HSE06 (relaxed in HSE06) run on interstitial H2 molecule in a-InGaO with In:Ga = 1:2 (remark: a learned potential made the glass; not checked against measurements) finished: H2 dissociation barrier standard deviation (lowest single hop to M–H + OH, over sites next to voids, defect charge 0) = 0.19 eV, std. dev. among sites neighboring voids of the lowest single-hop Ea for H2 migration (charge 0) = 0.54 eV
B3LYP-D4/C-PCM with no outer waters run on [Hf(OH)6]²⁻(aq), octahedral, S = 0 finished: d(O–H) of the most positively charged hydrogen = 0.967 Å, zero-point energy (ZPE) = 187.4 kJ/mol, harmonic frequency of the symmetric hafnium–ligand stretching mode = 537 cm-1, CN(Hf) = 6
r2SCAN ΔSCF on r2SCAN+rVV10 geometries run on Al2O3 (amorphous, bare surface), Al atom (bonded to 2 C and Cl, and to O of the surface) of intact adsorbed AlMe2Cl, θ = 0.90 nm⁻² (remark: not checked against measurements; one small patch, and a learned potential made the glass; at best metastable, as a reacted form is lower) finished: Al 2p3/2 CLS (reference: Al bonded to 2 C and Cl in AlMe2Cl gas) = -1.31 eV, initial-state part of the Al 2p3/2 shift (relative to Al bonded to 2 C and Cl in gaseous AlMe2Cl) = -0.46 eV, final-state (screening) part of the Al 2p3/2 shift (relative to Al bonded to 2 C and Cl in gaseous AlMe2Cl) = -0.85 eV
r2SCAN ΔSCF run on amorphous In-Ga-Zn oxide (In:Ga:Zn = 1:3:6), O atom (of those within 4 Å) whose 1s level changes most at an O vacancy holding one H (charge -1; with two electrons trapped on metals) (remark: not checked against measurements; a learned potential made the glass; some sites may ionize in a larger cell; some sites aren't minima in HSE06; some sites include a lasting rearrangement of the glass; most sites are probably less stable than at charge +1) finished: 1-standard-deviation spread of the O 1s XPS chemical shift over 12 sites = 0.42 eV